DFT results

Task: estimate the r2SCAN+U result for triclinic CoTa3(PO4)6 in P1, triclinic.
Answer: average Bader charge of Co 1.97 e, average Bader charge of Ta 3.18 e, average Bader charge of P 3.92 e and average Bader charge of O -1.46 e

Q: What does r2SCAN meta-GGA give for tetragonal LaCu2Al9 in I4_1/amd, tetragonal?
A: The average Bader charge of La is 1.33 e, the average Bader charge of Cu is -1.74 e and the average Bader charge of Al is 0.24 e.

Task: estimate the r2SCAN meta-GGA result for hexagonal BeF2 in P6_222, hexagonal.
Answer: average Bader charge of Be 1.79 e and average Bader charge of F -0.90 e

Q: What does r2SCAN meta-GGA give for monoclinic Bi3ZrNbO9 in P2_1, monoclinic?
A: The average Bader charge of Bi is 1.98 e, the average Bader charge of Zr is 2.66 e, the average Bader charge of Nb is 2.83 e and the average Bader charge of O is -1.27 e.

Q: What does r2SCAN+rVV10 give for C16H15ClN2O2S in P-1?
A: The average Bader charge of C is 0.16 e, the average Bader charge of H is 0.16 e, the average Bader charge of O is -1.24 e, the average Bader charge of N is -1.32 e, the average Bader charge of S is 0.34 e and the average Bader charge of Cl is -0.25 e.

Task: estimate the r2SCAN meta-GGA result for tetragonal Sr2NiPd4Ge3 in P-4m2, tetragonal.
Answer: average Bader charge of Sr 1.41 e, average Bader charge of Ni -0.01 e, average Bader charge of Pd -0.68 e and average Bader charge of Ge -0.03 e

Task: estimate the r2SCAN+rVV10 result for monoclinic ScPaS4 in C2/m, monoclinic.
Answer: average Bader charge of Sc 1.88 e, average Bader charge of Pa 2.34 e and average Bader charge of S -1.06 e

Task: estimate the r2SCAN meta-GGA result for tetragonal ZrIr4Zn2Sn in P4/mmm, tetragonal.
Answer: average Bader charge of Zr 1.84 e, average Bader charge of Ir -0.98 e, average Bader charge of Zn 0.54 e and average Bader charge of Sn 0.99 e

Q: What does r2SCAN meta-GGA give for ScMg3Zr3 in P63/m?
A: The average Bader charge of Sc is 1.10 e, the average Bader charge of Mg is 1.02 e and the average Bader charge of Zr is -1.39 e.

Q: What does r2SCAN meta-GGA give for D022 TiAl3 in I4/mmm, tetragonal?
A: The average Bader charge of Ti is 0.91 e and the average Bader charge of Al is -0.30 e.

Q: What does r2SCAN meta-GGA give for rhombohedral CaSc2Cu9 in R-3m, rhombohedral?
A: The average Bader charge of Ca is 1.38 e, the average Bader charge of Sc is 1.52 e and the average Bader charge of Cu is -0.49 e.

Q: What does r2SCAN+rVV10 give for Tl2InAlTe4 in C2?
A: The average Bader charge of Tl is 0.48 e, the average Bader charge of In is 0.82 e, the average Bader charge of Al is 1.97 e and the average Bader charge of Te is -0.94 e.

Task: estimate the r2SCAN meta-GGA result for cubic ZnCr2Se2S2 in F-43m, cubic.
Answer: average Bader charge of Zn 0.91 e, average Bader charge of Cr 1.36 e, average Bader charge of Se -0.81 e and average Bader charge of S -1.00 e

Task: estimate the r2SCAN meta-GGA result for tetragonal VMn2Ru3 in P4/mmm, tetragonal.
Answer: average Bader charge of V 1.18 e, average Bader charge of Mn 0.69 e and average Bader charge of Ru -0.85 e

Q: What does r2SCAN+rVV10 give for monoclinic C22H18O6 in C2, monoclinic?
A: The average Bader charge of C is 0.26 e, the average Bader charge of H is 0.07 e and the average Bader charge of O is -1.18 e.

Q: What does r2SCAN meta-GGA give for tetragonal TiPt7Ge2 in I4/mmm, tetragonal?
A: The average Bader charge of Ti is 1.73 e, the average Bader charge of Pt is -0.48 e and the average Bader charge of Ge is 0.81 e.

Q: What does r2SCAN meta-GGA give for orthorhombic NbCoB in Pnma, orthorhombic?
A: The average Bader charge of Nb is 1.34 e, the average Bader charge of Co is -0.32 e and the average Bader charge of B is -1.01 e.

Task: estimate the r2SCAN meta-GGA result for triclinic Pd4Cu5Al in P-1, triclinic.
Answer: average Bader charge of Pd -0.61 e, average Bader charge of Cu 0.12 e and average Bader charge of Al 1.88 e

Q: What does r2SCAN meta-GGA give for cubic CaTiO3?
A: The average Bader charge of Ca is 1.65 e, the average Bader charge of Ti is 2.35 e and the average Bader charge of O is -1.33 e.

Q: What does r2SCAN meta-GGA give for KNa2P3O6N3H3·2H2O in P-1?
A: The average Bader charge of K is 0.90 e, the average Bader charge of Na is 0.90 e, the average Bader charge of P is 3.75 e, the average Bader charge of O is -1.49 e, the average Bader charge of N is -1.95 e and the average Bader charge of H is 0.55 e.

Task: estimate the r2SCAN meta-GGA result for monoclinic Y2AgP2O in C2/m, monoclinic.
Answer: average Bader charge of Y 1.98 e, average Bader charge of Ag -0.08 e, average Bader charge of P -1.22 e and average Bader charge of O -1.44 e

Q: What does r2SCAN meta-GGA give for Lu3Pt4 in R-3?
A: The average Bader charge of Lu is 1.75 e and the average Bader charge of Pt is -1.31 e.

Q: What does r2SCAN+U give for triclinic Ba2Fe3O8 in P-1, triclinic?
A: The average Bader charge of Ba is 1.64 e, the average Bader charge of Fe is 1.90 e and the average Bader charge of O is -1.12 e.

Q: What does r2SCAN meta-GGA give for Sc3ON2 in Immm?
A: The average Bader charge of Sc is 1.81 e, the average Bader charge of O is -1.51 e and the average Bader charge of N is -1.95 e.

Q: What does r2SCAN meta-GGA give for tetragonal ordered Mg0.5Zn0.5Pt in P4/mmm, tetragonal?
A: The average Bader charge of Mg is 1.62 e, the average Bader charge of Pt is -1.14 e and the average Bader charge of Zn is 0.66 e.

Q: What does r2SCAN+rVV10 give for monoclinic Cs2Rb3InI6 in C2/m, monoclinic?
A: The average Bader charge of Cs is 0.81 e, the average Bader charge of Rb is 0.82 e, the average Bader charge of In is 0.65 e and the average Bader charge of I is -0.79 e.

Q: What does r2SCAN meta-GGA give for tetragonal ordered Ba0.75Sr0.25Zn in P4/mmm, tetragonal?
A: The average Bader charge of Ba is 1.04 e, the average Bader charge of Sr is 1.24 e and the average Bader charge of Zn is -1.09 e.

Q: What does r2SCAN meta-GGA give for MnCoRuSn in F-43m?
A: The average Bader charge of Mn is 0.69 e, the average Bader charge of Co is -0.14 e, the average Bader charge of Ru is -0.92 e and the average Bader charge of Sn is 0.37 e.

Task: estimate the r2SCAN meta-GGA result for orthorhombic GdNpPO in Pmc2_1, orthorhombic.
Answer: average Bader charge of Gd 1.57 e, average Bader charge of Np 1.59 e, average Bader charge of P -1.72 e and average Bader charge of O -1.43 e

Q: What does r2SCAN+rVV10 give for triclinic RbTl2ZrI8 in P-1, triclinic?
A: The average Bader charge of Rb is 0.87 e, the average Bader charge of Tl is 0.63 e, the average Bader charge of Zr is 2.03 e and the average Bader charge of I is -0.52 e.

Q: What does r2SCAN meta-GGA give for Sc2O(TeO3)2 in C2/c?
A: The average Bader charge of Sc is 2.13 e, the average Bader charge of Te is 2.36 e and the average Bader charge of O is -1.28 e.

Task: estimate the r2SCAN meta-GGA result for Rh2O3 in Pbca.
Answer: average Bader charge of Rh 1.38 e and average Bader charge of O -0.92 e